First-principles data

When holes in La2SiO5 (P21/c) is calculated with r2SCAN + spin-orbit coupling, the Seebeck coefficient at 600 K and a carrier concentration of 1e+18 cm⁻³ is 703 μV K⁻¹, the Seebeck coefficient at 600 K and a carrier concentration of 1e+19 cm⁻³ is 505 μV K⁻¹, the Seebeck coefficient at 600 K and a carrier concentration of 1e+20 cm⁻³ is 309 μV K⁻¹ and the Seebeck coefficient at 600 K and a carrier concentration of 1e+21 cm⁻³ is 128 μV K⁻¹. We ran HSE06 + spin-orbit coupling on holes in Bi2Ti2O7 (C2/m) and found that its Seebeck coefficient at 600 K and a carrier concentration of 1e+18 cm⁻³ is 688 μV K⁻¹, its Seebeck coefficient at 600 K and a carrier concentration of 1e+19 cm⁻³ is 490 μV K⁻¹, its Seebeck coefficient at 600 K and a carrier concentration of 1e+20 cm⁻³ is 294 μV K⁻¹ and its Seebeck coefficient at 600 K and a carrier concentration of 1e+21 cm⁻³ is 117 μV K⁻¹. When negative charge carriers (e⁻) in HgTe<sub>2</sub>Zn (Cm) is calculated with r2SCAN + spin-orbit coupling (remark: The undoped crystal's own electrons and holes change the coefficient by 10 μV/K or more up to 10¹⁸ per cm³ at 900 K, and the second set's often at heavier doping and lower temperature too. Those values hang on the gap, and on giving electrons and holes the same relaxation time. r2SCAN usually makes a gap too narrow. HSE06 gives these bands a gap of 0.72 eV), the Seebeck coefficient at 600 K and a carrier concentration of 1e+18 cm⁻³ is -202 μV K⁻¹ and the Seebeck coefficient at 600 K and a carrier concentration of 1e+19 cm⁻³ is -84 μV K⁻¹. We ran r2SCAN + spin-orbit coupling on p-type conduction in Mg<sub>2</sub>O<sub>8</sub>Pt<sub>3</sub> (C2/m) and found that its Seebeck coefficient at 600 K and a carrier concentration of 1e+18 cm⁻³ is 740 μV K⁻¹, its Seebeck coefficient at 600 K and a carrier concentration of 1e+19 cm⁻³ is 542 μV K⁻¹, its Seebeck coefficient at 600 K and a carrier concentration of 1e+20 cm⁻³ is 345 μV K⁻¹ and its Seebeck coefficient at 600 K and a carrier concentration of 1e+21 cm⁻³ is 158 μV K⁻¹. We ran r2SCAN + spin-orbit coupling on electrons in Li2O (Fm-3m) and found that its Seebeck coefficient at 600 K and a carrier concentration of 1e+18 cm⁻³ is -598 μV K⁻¹, its Seebeck coefficient at 600 K and a carrier concentration of 1e+19 cm⁻³ is -400 μV K⁻¹, its Seebeck coefficient at 600 K and a carrier concentration of 1e+20 cm⁻³ is -210 μV K⁻¹ and its Seebeck coefficient at 600 K and a carrier concentration of 1e+21 cm⁻³ is -68 μV K⁻¹. When p-type conduction in CuHgInTe<sub>3</sub> (Cm) is calculated with r2SCAN + spin-orbit coupling (remark: The undoped crystal's own electrons and holes change the coefficient by 10 μV/K or more up to 10¹⁹ per cm³ at 300 K, up to 10¹⁹ at 600 K and up to 10²⁰ at 900 K, and the second set's often at heavier doping and lower temperature too. Those values, of which some even have their sign reversed, hang on the gap, and on giving electrons and holes the same relaxation time. r2SCAN usually makes a gap too narrow. HSE06 gives these bands a gap of 0.34 eV), the Seebeck coefficient at 600 K and a carrier concentration of 1e+18 cm⁻³ is -49 μV K⁻¹, the Seebeck coefficient at 600 K and a carrier concentration of 1e+19 cm⁻³ is 103 μV K⁻¹, the Seebeck coefficient at 600 K and a carrier concentration of 1e+20 cm⁻³ is 163 μV K⁻¹ and the Seebeck coefficient at 600 K and a carrier concentration of 1e+21 cm⁻³ is 62 μV K⁻¹. When holes in Ag2Ti4O9 (C2/m) is calculated with r2SCAN + spin-orbit coupling, the Seebeck coefficient at 600 K and a carrier concentration of 1e+18 cm⁻³ is 742 μV K⁻¹, the Seebeck coefficient at 600 K and a carrier concentration of 1e+19 cm⁻³ is 544 μV K⁻¹, the Seebeck coefficient at 600 K and a carrier concentration of 1e+20 cm⁻³ is 345 μV K⁻¹ and the Seebeck coefficient at 600 K and a carrier concentration of 1e+21 cm⁻³ is 139 μV K⁻¹. When p-type conduction in CuPt-ordered AsGa<sub>2</sub>P is calculated with r2SCAN + spin-orbit coupling, the Seebeck coefficient at 600 K and a carrier concentration of 1e+18 cm⁻³ is 544 μV K⁻¹, the Seebeck coefficient at 600 K and a carrier concentration of 1e+19 cm⁻³ is 352 μV K⁻¹, the Seebeck coefficient at 600 K and a carrier concentration of 1e+20 cm⁻³ is 187 μV K⁻¹ and the Seebeck coefficient at 600 K and a carrier concentration of 1e+21 cm⁻³ is 76 μV K⁻¹.